diamond cubic Si (Fd-3m), F at an interstitial site next to a substitutional Au dopant, net spin 0 μB at charge +2 and 1 μB at charge +1
functional: r2SCAN meta-GGA
remark: it has rearranged away from the named sites; one charge would lose its carrier to a band; such values missed their lab check
spectral width of the emission at T = 0 K (e⁻ capture, initial q = +2): 0.05 eV

COF2 adsorbed on hydroxylated α-cristobalite SiO2(101) with 4.9 single Si–OH groups per nm², coverage 0.61 per nm², intact
functional: r2SCAN+rVV10
remark: this method missed its lab check; at best metastable, as a reacted form is lower in r2SCAN+rVV10
adsorption energy, defined as E(adsorbate/surface) − E(surface) − E(free adsorbate): -0.47 eV

diamond (C), Si at an interstitial site, with the pure elements as reservoirs
functional: HSE06 hybrid DFT
remark: a lower state may be missing; not checked against measurements
defect formation energy of the +1 charge state for E_F at the valence band edge: 14.70 eV
defect formation energy of the -1 charge state for E_F at the valence band edge: 18.93 eV

a-InGaZnO4 (cooling rate 270 K/ps), O atom (bonded to 1 In, 1 Ga and 1 Zn at 2.01 to 2.12 Å), defect-free, quenched sample 3
functional: LAK on r2SCAN geometries
remark: such values missed their lab check; a learned potential made the glass
¹⁷O quadrupolar coupling constant C_Q: 2.86 MHz

atomic F adsorbed on hydroxylated tetragonal SrTiO3(001), SrO-ended, with 3.3 OH that bridge two Sr and 3.3 lattice OH per nm², coverage 0.83 per nm²
functional: HSE06-D3//r2SCAN+rVV10
remark: not checked against measurements; the real surface's reconstruction is left out; the surface is metastable, as it has a lower form; a bond of the surface opens
adsorption energy, defined as E(adsorbate/surface) − E(surface) − E(free adsorbate): -2.65 eV
ΔE_ads relative to ½ F2(g): -1.88 eV

amorphous-phase Ga2O3, Ga atom (bonded to 6 O at 1.93 to 2.22 Å), defect-free, quenched sample 3
functional: r2SCAN meta-GGA
remark: such values missed their lab check; a learned potential made the glass
⁷¹Ga quadrupolar coupling constant C_Q: -16.2 MHz
asymmetry parameter of the nuclear quadrupole interaction: 0.51

amorphous In-Ga-Zn-O (In:Ga:Zn = 10:1:1), In atom (bonded to 6 O at 2.17 to 2.25 Å), defect-free, quenched sample 4
functional: HSE06 on r2SCAN geometries
remark: such values missed their lab check, which had only other elements; a learned potential made the glass
¹¹⁵In C_Q: 162 MHz

Pt (Fm-3m), self-supporting film (orientation (110), thickness 0.69 nm), 5 atomic layers
functional: GGA-PBEsol
remark: not checked against measurements
energy ΔE above the bulk crystalline phase (T = 0 K): 0.614 eV per atom
surface excess energy based on nominal area at 0 K: 2.27 J/m²